formula  symmetry  method  result
Mo₈W₂Sc  C2/m, monoclinic  r2SCAN meta-GGA  average volume of scandium atoms by Bader partitioning 10.1 Å^3; average volume of tungsten atoms by Bader partitioning 16.6 Å^3; average volume of molybdenum atoms by Bader partitioning 16.6 Å^3
Ga₂Au₂La  I4/mmm, tetragonal  r2SCAN meta-GGA  average volume of lanthanum atoms by Bader partitioning 22.5 Å^3; average volume of gold atoms by Bader partitioning 24.1 Å^3; average volume of gallium atoms by Bader partitioning 16.8 Å^3
Nb6FeIn  Pm-3  r2SCAN meta-GGA  average volume of niobium atoms by Bader partitioning 17.4 Å^3; average volume of iron atoms by Bader partitioning 16.5 Å^3; average volume of indium atoms by Bader partitioning 20.5 Å^3
C₁₆H₃₀Cl₄N₄O₂U  P-1, triclinic  r2SCAN+rVV10  average volume of nitrogen atoms by Bader partitioning 11.3 Å^3; average volume of hydrogen atoms by Bader partitioning 6.4 Å^3; average volume of uranium atoms by Bader partitioning 16.0 Å^3; average volume of carbon atoms by Bader partitioning 9.5 Å^3; average volume of oxygen atoms by Bader partitioning 16.9 Å^3; average volume of chlorine atoms by Bader partitioning 32.6 Å^3
C₁₀H₁₂Cl₂O₄  P2₁/c, monoclinic  r2SCAN+rVV10  average volume of carbon atoms by Bader partitioning 8.9 Å^3; average volume of hydrogen atoms by Bader partitioning 5.7 Å^3; average volume of oxygen atoms by Bader partitioning 15.6 Å^3; average volume of chlorine atoms by Bader partitioning 28.8 Å^3
BaHgSn  P63/mmc  r2SCAN meta-GGA  average volume of barium atoms by Bader partitioning 30.0 Å^3; average volume of mercury atoms by Bader partitioning 33.8 Å^3; average volume of tin atoms by Bader partitioning 38.8 Å^3
FeCuRbBr₅  P1, triclinic  r2SCAN+U+rVV10  average volume of rubidium atoms by Bader partitioning 28.2 Å^3; average volume of copper atoms by Bader partitioning 12.7 Å^3; average volume of iron atoms by Bader partitioning 14.2 Å^3; average volume of bromine atoms by Bader partitioning 36.8 Å^3
Ca2AuAl  P21/m  r2SCAN meta-GGA  average volume of calcium atoms by Bader partitioning 16.3 Å^3; average volume of gold atoms by Bader partitioning 43.6 Å^3; average volume of aluminum atoms by Bader partitioning 31.9 Å^3
CrPdPt4  Pmmm  r2SCAN meta-GGA  average volume of chromium atoms by Bader partitioning 9.8 Å^3; average volume of palladium atoms by Bader partitioning 13.8 Å^3; average volume of platinum atoms by Bader partitioning 16.5 Å^3
In₂Ni₄Y₂Ca  C2/m, monoclinic  r2SCAN meta-GGA  average volume of calcium atoms by Bader partitioning 14.7 Å^3; average volume of yttrium atoms by Bader partitioning 16.8 Å^3; average volume of nickel atoms by Bader partitioning 20.0 Å^3; average volume of indium atoms by Bader partitioning 24.9 Å^3
Y5Sn3Se  P63/mcm  r2SCAN meta-GGA  average volume of yttrium atoms by Bader partitioning 17.7 Å^3; average volume of tin atoms by Bader partitioning 42.1 Å^3; average volume of selenium atoms by Bader partitioning 27.2 Å^3
Mg3PdGa12  P4/mmm  r2SCAN meta-GGA  average volume of magnesium atoms by Bader partitioning 6.3 Å^3; average volume of palladium atoms by Bader partitioning 18.4 Å^3; average volume of gallium atoms by Bader partitioning 20.0 Å^3
ZrFeAs  I4/mmm  r2SCAN meta-GGA  average volume of zirconium atoms by Bader partitioning 14.6 Å^3; average volume of iron atoms by Bader partitioning 12.7 Å^3; average volume of arsenic atoms by Bader partitioning 21.4 Å^3
Ti₂Pb₂Rb₂O₇  P-3m1, trigonal  r2SCAN meta-GGA  average volume of rubidium atoms by Bader partitioning 26.0 Å^3; average volume of lead atoms by Bader partitioning 30.6 Å^3; average volume of titanium atoms by Bader partitioning 8.6 Å^3; average volume of oxygen atoms by Bader partitioning 18.2 Å^3
ScAuGa  Pnma  r2SCAN meta-GGA  average volume of scandium atoms by Bader partitioning 11.5 Å^3; average volume of gold atoms by Bader partitioning 26.8 Å^3; average volume of gallium atoms by Bader partitioning 16.6 Å^3
Al₂NiZr  Pnma, orthorhombic  r2SCAN meta-GGA  average volume of zirconium atoms by Bader partitioning 15.5 Å^3; average volume of nickel atoms by Bader partitioning 24.5 Å^3; average volume of aluminum atoms by Bader partitioning 11.4 Å^3
Y2Hf5Ir3  Cmc21  r2SCAN meta-GGA  average volume of yttrium atoms by Bader partitioning 16.3 Å^3; average volume of hafnium atoms by Bader partitioning 17.0 Å^3; average volume of iridium atoms by Bader partitioning 32.5 Å^3
argyrodite Ag₈SiSe₆  Pmn2₁, orthorhombic  r2SCAN meta-GGA  average volume of silver atoms by Bader partitioning 20.2 Å^3; average volume of silicon atoms by Bader partitioning 8.3 Å^3; average volume of selenium atoms by Bader partitioning 27.0 Å^3
Pt₃NaO₄  Pm-3n, cubic  r2SCAN meta-GGA  average volume of sodium atoms by Bader partitioning 7.2 Å^3; average volume of platinum atoms by Bader partitioning 15.3 Å^3; average volume of oxygen atoms by Bader partitioning 9.9 Å^3
Pd2AgAs  Cmcm  r2SCAN meta-GGA  average volume of palladium atoms by Bader partitioning 16.6 Å^3; average volume of silver atoms by Bader partitioning 17.0 Å^3; average volume of arsenic atoms by Bader partitioning 15.0 Å^3
C8H12FeK2N12  R-3  r2SCAN+rVV10  average volume of potassium atoms by Bader partitioning 21.2 Å^3; average volume of iron atoms by Bader partitioning 7.8 Å^3; average volume of carbon atoms by Bader partitioning 8.4 Å^3; average volume of nitrogen atoms by Bader partitioning 20.7 Å^3; average volume of hydrogen atoms by Bader partitioning 2.9 Å^3
RbLaMgBr6  P-31c  r2SCAN+rVV10  average volume of rubidium atoms by Bader partitioning 29.5 Å^3; average volume of lanthanum atoms by Bader partitioning 21.9 Å^3; average volume of magnesium atoms by Bader partitioning 6.0 Å^3; average volume of bromine atoms by Bader partitioning 43.7 Å^3
Cu3Zn2  R-3m  r2SCAN meta-GGA  average volume of copper atoms by Bader partitioning 12.3 Å^3; average volume of zinc atoms by Bader partitioning 12.3 Å^3
Zn₅CoY₆  Immm, orthorhombic  r2SCAN meta-GGA  average volume of yttrium atoms by Bader partitioning 17.3 Å^3; average volume of cobalt atoms by Bader partitioning 26.7 Å^3; average volume of zinc atoms by Bader partitioning 26.9 Å^3
Mg2CoSn2  P21/m  r2SCAN meta-GGA  average volume of magnesium atoms by Bader partitioning 7.5 Å^3; average volume of cobalt atoms by Bader partitioning 18.5 Å^3; average volume of tin atoms by Bader partitioning 35.8 Å^3
Ga₆Mg₂Ca  P6/mmm, hexagonal  r2SCAN meta-GGA  average volume of calcium atoms by Bader partitioning 13.6 Å^3; average volume of magnesium atoms by Bader partitioning 7.5 Å^3; average volume of gallium atoms by Bader partitioning 24.8 Å^3
RbCeCo2Cl8  R-3  r2SCAN+U+rVV10  average volume of rubidium atoms by Bader partitioning 29.8 Å^3; average volume of cerium atoms by Bader partitioning 20.1 Å^3; average volume of cobalt atoms by Bader partitioning 12.9 Å^3; average volume of chlorine atoms by Bader partitioning 31.5 Å^3
IrRuSrAs₂  I-4m2, tetragonal  r2SCAN meta-GGA  average volume of strontium atoms by Bader partitioning 19.2 Å^3; average volume of ruthenium atoms by Bader partitioning 18.0 Å^3; average volume of iridium atoms by Bader partitioning 21.1 Å^3; average volume of arsenic atoms by Bader partitioning 21.3 Å^3
Bi₂ScKCs₂  Ibam, orthorhombic  r2SCAN+rVV10  average volume of cesium atoms by Bader partitioning 45.7 Å^3; average volume of potassium atoms by Bader partitioning 23.5 Å^3; average volume of scandium atoms by Bader partitioning 15.1 Å^3; average volume of bismuth atoms by Bader partitioning 65.6 Å^3
Cr2MnC  Cmcm  r2SCAN meta-GGA  average volume of chromium atoms by Bader partitioning 10.2 Å^3; average volume of manganese atoms by Bader partitioning 10.9 Å^3; average volume of carbon atoms by Bader partitioning 9.4 Å^3
SnBe₂GeAs₄  I-4, tetragonal  r2SCAN meta-GGA  average volume of beryllium atoms by Bader partitioning 2.7 Å^3; average volume of tin atoms by Bader partitioning 23.4 Å^3; average volume of germanium atoms by Bader partitioning 19.0 Å^3; average volume of arsenic atoms by Bader partitioning 30.1 Å^3
CuPtMg₂  I-4m2, tetragonal  r2SCAN meta-GGA  average volume of magnesium atoms by Bader partitioning 5.6 Å^3; average volume of platinum atoms by Bader partitioning 30.7 Å^3; average volume of copper atoms by Bader partitioning 19.2 Å^3